First-principles data

CuPt-ordered GaAlAs2
functional: r²SCAN+rVV10
magnetic moment: 0.00 μB per atom

Mg4Hf3N7 (space group R3, No. 146)
functional: r²SCAN
magnetic moment: 0.00 μB per atom

LiFeVO4 (space group P4322, No. 95)
functional: r²SCAN+U
magnetic moment: 0.57 μB per atom

Zn2Ga2S5 (space group C2)
functional: r²SCAN
magnetic moment: 0.00 μB per atom

L12 hafnium trialuminide
functional: r²SCAN
magnetic moment: 0.00 μB per atom

CaAl2S4 (calcium thioaluminate) (space group I422, No. 97)
functional: r²SCAN
magnetic moment: 0.00 μB per atom

KThCuPo3 (space group Cmcm, No. 63)
functional: r²SCAN+rVV10
magnetic moment: 0.00 μB per atom

PbGeO4 (space group Pbcn, No. 60)
functional: r²SCAN
magnetic moment: 0.00 μB per atom

Ti3SeS (space group P4/nmm, No. 129)
functional: r²SCAN+D4
magnetic moment: 0.00 μB per atom

LiTlBa2Mg4Mo2O8(PO4)4 (space group R3, No. 146)
functional: r²SCAN+rVV10
magnetic moment: 0.00 μB per atom

Ti7SnNb4O26 (space group P2/m, No. 10)
functional: r²SCAN
magnetic moment: 0.00 μB per atom

Ca8Ga12O25(O2) (space group Amm2)
functional: HSE
magnetic moment: 0.00 μB per atom

Mg4ZrN4 (space group P2/c)
functional: r²SCAN
magnetic moment: 0.00 μB per atom

Cs2Rh2Cu4P5 (space group I4/mmm, No. 139)
functional: r²SCAN
magnetic moment: 0.00 μB per atom

Ag2TlP2 (space group Cmcm, No. 63)
functional: r²SCAN
magnetic moment: 0.00 μB per atom

Mg15V2O18 (space group C2/m)
functional: r²SCAN+U
magnetic moment: 0.00 μB per atom

Th7ZrN8H8 (space group F-43m, No. 216)
functional: r²SCAN
magnetic moment: 0.00 μB per atom

Al3BN4 (space group Pc, No. 7)
functional: r²SCAN
magnetic moment: 0.00 μB per atom

MgPd2Pb (space group Fm-3m, No. 225)
functional: r²SCAN
magnetic moment: 0.00 μB per atom

CsLi3Ba4As3 (space group P3m1, No. 156)
functional: r²SCAN+rVV10
remark: the magnetic order is undecided
magnetic moment: 0.10 μB per atom

KMnS2 (space group C2/c)
functional: r²SCAN
magnetic moment: 0.00 μB per atom

Rb2Na12Sr3Te10 (space group R-3m, No. 166)
functional: vdW-DF-cx
magnetic moment: 0.00 μB per atom

NbTcOsAl (space group F-43m, No. 216)
functional: r²SCAN
magnetic moment: 0.00 μB per atom

Ba2Nb7O8F2 (space group I4/mmm, No. 139)
functional: r²SCAN
magnetic moment: 0.00 μB per atom